{"compound": "AcHgIO6", "space_group": "P312, #149", "system": "+1.5% biaxial strain in the (0001) plane", "method": "r2SCAN+D3(BJ)", "remark": "without LO-TO splitting", "highest zone-center phonon [cm-1]": 704}
{"compound": "Cl5CoFSn", "space_group": "P1, #1", "system": "at 2 GPa", "method": "HSE06", "remark": "without LO-TO splitting", "highest zone-center phonon [cm-1]": 427}
{"compound": "ordered In0.2Al0.8Sb0.2As0.8", "space_group": "R3m, #160", "system": "+1% biaxial strain in the (11-20) plane, other dimensions held", "method": "r2SCAN", "remark": "without LO-TO splitting", "highest zone-center phonon [cm-1]": 371}
{"compound": "CdAlPSe", "space_group": "R3m", "system": "on the lattice of ZnAlPSe", "method": "HSE06", "remark": "without LO-TO splitting", "highest zone-center phonon [cm-1]": 468}
{"compound": "ScKSe2", "space_group": "R3m", "method": "r2SCAN", "remark": "without LO-TO splitting", "highest zone-center phonon [cm-1]": 282}
{"compound": "MgCdZn2S4", "space_group": "P-42m", "system": "+1% biaxial strain in the (001) plane", "method": "LDA", "remark": "without LO-TO splitting", "highest zone-center phonon [cm-1]": 368}
{"compound": "CuTlSe2", "space_group": "I-42d", "method": "LDA", "remark": "without LO-TO splitting", "highest zone-center phonon [cm-1]": 226}
{"compound": "HfSi2GeO8", "space_group": "Cmm2", "system": "at 3 GPa", "method": "r2SCAN", "remark": "without LO-TO splitting", "highest zone-center phonon [cm-1]": 923}
{"compound": "V4Si3GeS4", "space_group": "I-42m", "method": "r2SCAN+rVV10", "remark": "without LO-TO splitting", "highest zone-center phonon [cm-1]": 515}
{"compound": "Ni2Si2Zr", "space_group": "I4/mmm, #139", "system": "+2.4% biaxial strain in the (001) plane", "method": "PBEsol", "remark": "without LO-TO splitting", "highest zone-center phonon [cm-1]": 490}
{"compound": "PdY", "space_group": "Cmcm, #63", "system": "+2.4% uniaxial strain along [010], other dimensions held", "method": "MACE-MPA-0 (machine-learned potential)", "remark": "without LO-TO splitting", "highest zone-center phonon [cm-1]": 131}
{"compound": "beta′-MoO3", "system": "+2% biaxial strain in the (001) plane", "method": "PBEsol", "remark": "without LO-TO splitting", "highest zone-center phonon [cm-1]": 1017, "observed": "unstrained MoO3 (Pnma): highest zone-centre phonon = 1004 cm⁻¹ (298 K, b_u Mo-O stretch, infrared)"}
{"compound": "Cl2Cs", "space_group": "C2/m, #12", "system": "on the lattice of CsBr2", "method": "r2SCAN", "remark": "without LO-TO splitting", "highest zone-center phonon [cm-1]": 366}
{"compound": "MoTa2Ti", "space_group": "P4/mmm, #123", "method": "PBEsol", "remark": "without LO-TO splitting", "highest zone-center phonon [cm-1]": 248}
{"compound": "GaMgPd2", "space_group": "P4/mmm, #123", "method": "HSE06", "remark": "without LO-TO splitting", "highest zone-center phonon [cm-1]": 279}
{"compound": "IrN2", "space_group": "P2_1/c, #14", "system": "-2.4% uniaxial strain along [010]", "method": "PBEsol", "remark": "without LO-TO splitting", "highest zone-center phonon [cm-1]": 898}
{"compound": "BiInO2S", "space_group": "P4mm, #99", "system": "on the lattice of BiGaO2S", "method": "r2SCAN+D3(BJ)", "remark": "without LO-TO splitting", "highest zone-center phonon [cm-1]": 651}
{"compound": "AgAu2In2Pd", "space_group": "P-4m2, #115", "method": "HSE06", "remark": "without LO-TO splitting", "highest zone-center phonon [cm-1]": 157}
{"compound": "In3Al2P3As2", "space_group": "Imm2", "system": "+1% biaxial strain in the (001) plane", "method": "HSE06", "remark": "without LO-TO splitting", "highest zone-center phonon [cm-1]": 413}
{"compound": "HfO8PbZr2", "space_group": "I-42m, #121", "system": "at 7.5 GPa", "method": "r2SCAN", "remark": "without LO-TO splitting", "highest zone-center phonon [cm-1]": 704}
{"compound": "Li3YSc2S3Te3", "space_group": "P31m", "system": "-1.6% biaxial strain in the (10-10) plane", "method": "HSE06", "remark": "without LO-TO splitting", "highest zone-center phonon [cm-1]": 410}
{"compound": "AlCa2Sr", "space_group": "P4/mmm, #123", "method": "PBEsol", "remark": "without LO-TO splitting", "highest zone-center phonon [cm-1]": 210}
{"compound": "ClH2Se", "space_group": "P1, #1", "system": "at 4 GPa", "method": "rVV10", "remark": "without LO-TO splitting", "highest zone-center phonon [cm-1]": 2222}
{"compound": "B2CaGeO6", "space_group": "R-3, #148", "method": "r2SCAN", "remark": "without LO-TO splitting", "highest zone-center phonon [cm-1]": 1247}